Calculated properties

GGA-PBEsol predicts that ZrSn3O8 (space group R-3) (remark: doubtful: the cell and its end members may not have kept one structure) has a formation energy referenced to the Pa-3 phases of SnO2 and ZrO2 of 29.14 meV per atom.